Computed values

According to PET-OMat-S (machine-learned potential), SrCa7Ni4 (P1) has a v_t (polycrystal) of 2.121 km/s and a Debye temperature from elastic constants of 227.4 K.

At the hybrid DFT (HSE06) level, a neutral Ti vacancy in TiCrAl6 (#123) (32-atom cell) shows a near-Fermi-level density of states (DOS, window half-width ≈ 0.4 eV) of 0.316 states/eV per atom, a spin polarization around the Fermi energy of -24.23 %, a total spin moment per cell of 11.39 Bohr magnetons and a maximum spin magnetic moment on a single atom of 3.331 Bohr magnetons.

At the vdW-DF3-opt1 level, SnGe2SiO8 (P2/m) shows a m_e* of 0.25 m0.

At the TM level, La substituting for Ca in CaIn2Ge2 (P-3m1) (1 in 6) shows a near-Fermi-level density of states (DOS, window half-width ≈ 0.4 eV) of 0.218 states/eV per atom.

At the DFT (PBEsol) level, the (010) surface of Ba2CaAg2S4 (C2/m) (8.1 Å film) shows an ionization potential of 3.88 eV.

According to hybrid DFT (HSE06), BeZn4S3Te2(11-20) surface (#160) (5.9 Å film) has a computed bandgap energy of 2.53 eV.

According to PET-OMat-S (machine-learned potential), a neutral Te vacancy (site 2 of 2) in MoSeTe (P-3m1) (36-atom cell, from the pure elements) (remark: doubtful: it includes the strain energy of another functional's geometry) has an E_f of 2.34 eV.

According to N12, Mg2CdHgSe4 (#156) has a m_e* of 0.08 m0.

According to GAM, Pt5Ga3 (Pbam) has a near-Fermi-level density of states (DOS, window half-width ≈ 0.4 eV) of 0.345 states/eV per atom.

At the hybrid DFT (HSE06) level, the (001) surface of MgAu8Al2 (C2/m) (12.4 Å film) shows a near-Fermi-level density of states (DOS, window half-width ≈ 0.2 eV) of 0.222 states/eV per atom.

At the HSE06+D3 level, a two-dimensional crystal of Sr2TeBr2 (#166) (1 layer) shows a computed smallest valence-to-conduction band gap at the same k-point of 4.258 eV.

At the r2SCAN+D3(BJ) level, a neutral S vacancy (site 5 of 7) in ordered MoS1.75Se0.25 (#156) (36-atom cell) shows an average nearest-neighbor outward relaxation at the defect site of -0.007 Å and a largest atomic shift in the host crystal of 0.080 Å.

According to WC, CaFe2SiP(100) surface (#107) (3.9 Å film) has a computed bandgap energy of 0.00 eV.

At the DFT (PBEsol) level, Au3Bi5Sb (#157) shows a near-Fermi-level density of states (DOS, window half-width ≈ 0.4 eV) of 0.507 states/eV per atom.

At the BLYP level, a neutral Ag vacancy in MgYAgCu (#216) (32-atom cell) shows a near-Fermi-level density of states (DOS, window half-width ≈ 0.4 eV) of 0.688 states/eV per atom.

According to hybrid DFT (HSE06), HfFeIrGa(110) surface (#216) (6.5 Å film) has a computed bandgap energy of 0.00 eV.

According to WC, N at the O position (site 2 of 8) in SnGeSi2O8 (#6) (12.5% N) has a total spin moment per cell of 1 Bohr magnetons and a maximum spin magnetic moment on a single atom of 0.570 Bohr magnetons.

At the DFT (PBEsol) level, Pt at the Au position (6-fold site) in Ni2AuIn2 (#156) (1 in 6) shows a near-Fermi-level density of states (DOS, window half-width ≈ 0.4 eV) of 0.590 states/eV per atom.

According to DFT (PBEsol), La at the Y position in Mg3Y3Ir2Zn (#157) (1 in 9) has an energy of substitution of 0.15 eV.

At the BEEF-vdW level, the (101) surface of Sc5Pd4Zn (P4/mmm) (9.6 Å film) shows a computed bandgap energy of 0.00 eV.

At the HISS level, MgAgZn2(100) surface (#119) (8.2 Å film) shows a work function φ of 3.94 eV.

According to vdW-DF3-opt1, MgAu7Al2 (#139) (remark: doubtful: it includes the strain energy of another functional's geometry) has an E_form of -0.35 eV atom⁻¹.

At the DFT (PBEsol) level, Sc7TiMo2Al6 (#5) shows an average volume per atom of 18.2 Å^3/atom.

At the DFT (LDA) level, ScCoRhSn (#47) (remark: doubtful: it includes the strain energy of another functional's geometry) shows a ΔE_mix vs. P4/mmm ScCo2Sn and P4/mmm ScRh2Sn of 29.64 meV atom⁻¹.

According to revTPSS, neutral interstitial O in sodalite-type zinc oxide (24-atom cell, Zn-rich) (remark: doubtful: it includes the strain energy of another functional's geometry) has an E_f of 4.05 eV.

At the rev-vdW-DF2 level, HfTaSeTeS2 (#6) shows a computed bandgap energy of 0.00 eV.

At the SevenNet-l3i5 (machine-learned potential) level, V2PtSi2 (#127) shows a bulk modulus of 199 GPa.

At the optB88-vdW level, a two-dimensional crystal of ordered PtS1.5Se0.5 (#10) (1 layer) shows an EA of 4.61 eV.

According to r2SCAN+rVV10, Mo substituting for Ru in RuO2 (P42/mnm) (1 in 8) has a near-Fermi-level density of states (DOS, window half-width ≈ 0.4 eV) of 0.610 states/eV per atom.

According to r2SCAN+rVV10, 1T-titanium diselenide (#164) has a length of lattice vector a of 3.541 Å and a unit cell dimension c of 6.088 Å. In the lab, TiSe2 (P-3m1) shows a = 3.54 Å (CdI2 type).

According to hybrid DFT (HSE06), the (10-10) surface of Cs2ScCoBr6 (P-3m1) (6.6 Å film) has a computed bandgap energy of 2.07 eV.

At the DFT (PBEsol) level, the (100) surface of Ba2CuO3 (Immm) (5.6 Å film) shows a γ_surf of 1.35 J/m^2.